DFT results

crystal, case, functional, remark, result
amorphous indium gallium zinc oxide with an atomic ratio of In:Ga:Zn = 2:1:1, "In atom (bonded to 6 O; 3.14 Å from the defect) at interstitial H (charge -1; as a hydroxyl; nearest metals Zn at 2.6 Å, In at 2.7 Å, In at 3.0 Å, In at 3.1 Å and In at 3.1 Å)", HSE06 on r²SCAN geometries, "such values missed their lab check, which had only other elements; a learned potential made the glass; metals trap two of the electrons, and in HSE06 such forms are almost never as stable as charge +1; includes a lasting rearrangement of the glass; the sign means little, as η is near 1", quadrupole coupling constant C_Q of ¹¹⁵In 146 MHz
amorphous indium-zinc oxide (1:1 In:Zn), "In atom (bonded to 5 O at 2.08 to 2.26 Å), pristine structure from quench run 6", HSE06 on r²SCAN geometries, "such values missed their lab check, which had only other elements; a learned potential made the glass; the sign means little, as η is near 1", quadrupole coupling constant C_Q of ¹¹⁵In -148 MHz
amorphous indium-zinc oxide (2:1 In:Zn), "In atom (bonded to 5 O at 2.04 to 2.18 Å), pristine structure from quench run 4", r2SCAN meta-GGA, "such values missed their lab check, which had only other elements; a learned potential made the glass", quadrupole coupling constant C_Q of ¹¹⁵In 282 MHz; EFG asymmetry parameter η 0.58
amorphous indium-gallium oxide (2:1 In:Ga), "In atom (bonded to 6 O; 3.79 Å from the defect) at an O vacancy holding two H (charge 0; as two H on metals; the missing O was bonded to 1 In and 2 Ga; nearest metals Ga at 1.9 Å, Ga at 2.0 Å, In at 2.5 Å, In at 3.1 Å and In at 3.3 Å)", LAK on r²SCAN geometries, "such values missed their lab check, which had only other elements; a learned potential made the glass", quadrupole coupling constant C_Q of ¹¹⁵In -230 MHz
amorphous indium-zinc oxide (5:1 In:Zn), "In atom (bonded to 6 O at 2.08 to 2.31 Å), pristine structure from quench run 6", r2SCAN meta-GGA, "such values missed their lab check, which had only other elements; a learned potential made the glass", quadrupole coupling constant C_Q of ¹¹⁵In -291 MHz; EFG asymmetry parameter η 0.28
amorphous indium-gallium oxide (3:1 In:Ga), "In atom (bonded to 5 O at 2.12 to 2.22 Å) (the higher in coupling of 2 such), pristine structure from quench run 8", HSE06 on r²SCAN geometries, "such values missed their lab check, which had only other elements; a learned potential made the glass", quadrupole coupling constant C_Q of ¹¹⁵In -138 MHz
amorphous indium gallium zinc oxide with an atomic ratio of In:Ga:Zn = 10:1:1, "In atom (bonded to 6 O; 3.85 Å from the defect) at an O vacancy (charge +2; the missing O was bonded to 4 In; nearest metals In at 2.3 Å, In at 2.5 Å, In at 2.5 Å, In at 3.1 Å and In at 3.6 Å)", r2SCAN meta-GGA, "such values missed their lab check, which had only other elements; a learned potential made the glass", quadrupole coupling constant C_Q of ¹¹⁵In 94 MHz; EFG asymmetry parameter η 0.62
amorphous indium gallium zinc oxide with an atomic ratio of In:Ga:Zn = 3:2:1, "In atom (bonded to 6 O; 3.85 Å from the defect) at an O vacancy holding two H (charge 0; as two H on metals; the missing O was bonded to 2 In and 1 Ga; nearest metals Ga at 2.0 Å, In at 2.0 Å, In at 2.2 Å, Ga at 3.2 Å and Ga at 3.4 Å)", LAK on r²SCAN geometries, "such values missed their lab check, which had only other elements; a learned potential made the glass", quadrupole coupling constant C_Q of ¹¹⁵In -117 MHz
amorphous indium-zinc oxide (1:2 In:Zn), "In atom (with a share of the trapped electrons; neighbours O at 2.15, 2.16, 2.21, 2.34 and 2.35 Å; nearest metal In at 2.86 Å; 2.86 Å from the defect) at interstitial H (charge -1; as a hydroxyl; nearest metals Zn at 2.2 Å, Zn at 2.2 Å, Zn at 2.6 Å, In at 2.7 Å and In at 2.9 Å)", HSE06 on r²SCAN geometries, "such values missed their lab check, which had only other elements; a learned potential made the glass; it may ionize in a larger cell; metals trap two of the electrons, and in HSE06 such forms are almost never as stable as charge +1", quadrupole coupling constant C_Q of ¹¹⁵In 123 MHz; EFG asymmetry parameter η 0.48
amorphous indium gallium zinc oxide with an atomic ratio of In:Ga:Zn = 2:1:3, "In atom (bonded to 4 O; 3.59 Å from the defect) at an O vacancy holding one H (charge +1; as H on metal; the missing O was bonded to 3 In; nearest metals In at 2.1 Å, In at 2.2 Å, In at 2.6 Å, Ga at 2.7 Å and Ga at 3.2 Å)", LAK on r²SCAN geometries, "such values missed their lab check, which had only other elements; a learned potential made the glass", quadrupole coupling constant C_Q of ¹¹⁵In -130 MHz
amorphous indium gallium zinc oxide with an atomic ratio of In:Ga:Zn = 5:1:3, "In atom (bonded to 5 O; 3.38 Å from the defect) at interstitial H (charge -1; as H on metal; nearest metals Zn at 1.7 Å, In at 1.9 Å, In at 2.7 Å, In at 3.3 Å and Ga at 3.3 Å)", HSE06 on r²SCAN geometries, "such values missed their lab check, which had only other elements; a learned potential made the glass; usually not the lowest form at this charge", quadrupole coupling constant C_Q of ¹¹⁵In -273 MHz
amorphous In-Ga oxide (In:Ga = 1:2), "In atom (bonded to 5 O at 2.05 to 2.55 Å), defect-free, quenched sample 8", r2SCAN meta-GGA, "such values missed their lab check, which had only other elements; a learned potential made the glass", quadrupole coupling constant C_Q of ¹¹⁵In -289 MHz; EFG asymmetry parameter η 0.32
amorphous In-Ga-Zn oxide (In:Ga:Zn = 1:2:1), "In atom (bonded to 5 O; 3.32 Å from the defect) at an O vacancy (charge +2; the missing O was bonded to 2 In, 1 Ga and 1 Zn; nearest metals In at 2.3 Å, In at 2.5 Å, Ga at 2.5 Å, Zn at 2.5 Å and In at 3.3 Å)", r2SCAN meta-GGA, "such values missed their lab check, which had only other elements; a learned potential made the glass", quadrupole coupling constant C_Q of ¹¹⁵In -118 MHz; EFG asymmetry parameter η 0.36
amorphous indium gallium zinc oxide with an atomic ratio of In:Ga:Zn = 1:4:1, "In atom (bonded to 6 O at 2.06 to 2.52 Å), pristine structure from quench run 4", r2SCAN meta-GGA, "such values missed their lab check, which had only other elements; a learned potential made the glass", quadrupole coupling constant C_Q of ¹¹⁵In -164 MHz; EFG asymmetry parameter η 0.74
amorphous indium gallium zinc oxide with an atomic ratio of In:Ga:Zn = 1:3:2, "In atom (bonded to 6 O at 2.11 to 2.39 Å), pristine structure from quench run 8", r2SCAN meta-GGA, "such values missed their lab check, which had only other elements; a learned potential made the glass; the sign means little, as η is near 1", quadrupole coupling constant C_Q of ¹¹⁵In 253 MHz; EFG asymmetry parameter η 0.98
amorphous In-Ga-Zn oxide (In:Ga:Zn = 2:3:1), "In atom (bonded to 5 O at 2.06 to 2.22 Å), defect-free, quenched sample 4", r2SCAN meta-GGA, "such values missed their lab check, which had only other elements; a learned potential made the glass; the sign means little, as η is near 1", quadrupole coupling constant C_Q of ¹¹⁵In 137 MHz; EFG asymmetry parameter η 0.94
amorphous indium gallium zinc oxide with an atomic ratio of In:Ga:Zn = 1:1:2, "In atom (bonded to 6 O; 3.91 Å from the defect) at interstitial H (charge -1; as H on metal; nearest metals Zn at 1.6 Å, In at 1.9 Å, Ga at 2.5 Å, Ga at 3.0 Å and Ga at 3.4 Å)", HSE06 on r²SCAN geometries, "such values missed their lab check, which had only other elements; a learned potential made the glass; usually not the lowest form at this charge; includes a lasting rearrangement of the glass", quadrupole coupling constant C_Q of ¹¹⁵In 136 MHz
amorphous indium-gallium oxide (1:1 In:Ga), "In atom (bonded to 4 O; to 5 O without the defect; 2.30 Å from the defect) at an O vacancy (charge +2; the missing O was bonded to 2 In and 1 Ga; nearest metals In at 2.3 Å, In at 2.4 Å, Ga at 3.3 Å, In at 3.4 Å and In at 3.6 Å)", r2SCAN meta-GGA, "such values missed their lab check, which had only other elements; a learned potential made the glass", quadrupole coupling constant C_Q of ¹¹⁵In 298 MHz; EFG asymmetry parameter η 0.25
amorphous In2O3, "In atom (bonded to 5 O; to 6 O without the defect; 2.45 Å from the defect) at an O vacancy holding two H (charge +2; as one H on metal and a hydroxyl; the missing O was bonded to 3 In; nearest metals In at 2.2 Å, In at 2.3 Å, In at 2.4 Å, In at 3.2 Å and In at 3.2 Å)", HSE06 on r²SCAN geometries, "such values missed their lab check, which had only other elements; a learned potential made the glass", quadrupole coupling constant C_Q of ¹¹⁵In 250 MHz
amorphous In-Ga-Zn oxide (In:Ga:Zn = 2:1:2), "In atom (bonded to 4 O; to 5 O without the defect; 2.61 Å from the defect) at interstitial H (charge +1; as a hydroxyl; nearest metals In at 2.6 Å, In at 2.7 Å, Ga at 2.7 Å, In at 2.8 Å and In at 3.0 Å)", r2SCAN meta-GGA, "such values missed their lab check, which had only other elements; a learned potential made the glass; the sign means little, as η is near 1", quadrupole coupling constant C_Q of ¹¹⁵In 181 MHz; EFG asymmetry parameter η 0.99
amorphous indium gallium zinc oxide with an atomic ratio of In:Ga:Zn = 4:1:1, "In atom (bonded to 5 O; 3.44 Å from the defect) at an O vacancy with one H 3.7 Å away (charge -1; as H on metal; the missing O was bonded to 4 In; the metals nearest to the vacant site are Ga at 1.7 Å, In at 1.7 Å, In at 1.8 Å, In at 3.2 Å and Zn at 3.6 Å)", r2SCAN meta-GGA, "such values missed their lab check, which had only other elements; a learned potential made the glass; it may ionize in a larger cell; metals trap two of the electrons, and in HSE06 such forms are almost never as stable as charge +1", quadrupole coupling constant C_Q of ¹¹⁵In 169 MHz; EFG asymmetry parameter η 0.71
amorphous indium gallium zinc oxide with an atomic ratio of In:Ga:Zn = 3:1:1, "In atom (bonded to 6 O; to 5 O without the defect; 3.14 Å from the defect) at an O vacancy (charge +2; the missing O was bonded to 3 In; nearest metals In at 2.2 Å, In at 2.5 Å, In at 3.1 Å, Ga at 3.5 Å and In at 3.5 Å)", HSE06 on r²SCAN geometries, "such values missed their lab check, which had only other elements; a learned potential made the glass", quadrupole coupling constant C_Q of ¹¹⁵In 298 MHz
a-InGaZnO4 obtained at a quenching rate of 270 K ps⁻¹, "In atom (bonded to 5 O and 1 H; to 5 O without the defect; 2.10 Å from the defect) at two interstitial H from a split H2 (charge 0; as one H on metal and a hydroxyl; the metals nearest to either H are Zn at 1.7 Å, In at 2.1 Å, Zn at 2.5 Å, Zn at 2.5 Å and In at 2.7 Å)", LAK on r²SCAN geometries, "such values missed their lab check, which had only other elements; a learned potential made the glass", quadrupole coupling constant C_Q of ¹¹⁵In 193 MHz
amorphous indium gallium zinc oxide with an atomic ratio of In:Ga:Zn = 3:1:2, "In atom (bonded to 6 O; 2.59 Å from the defect) at interstitial H (charge -1; as a hydroxyl; nearest metals In at 2.5 Å, In at 2.6 Å, Zn at 2.6 Å, Zn at 2.7 Å and Zn at 2.7 Å)", HSE06 on r²SCAN geometries, "such values missed their lab check, which had only other elements; a learned potential made the glass; metals trap two of the electrons, and in HSE06 such forms are almost never as stable as charge +1; includes a lasting rearrangement of the glass", quadrupole coupling constant C_Q of ¹¹⁵In -208 MHz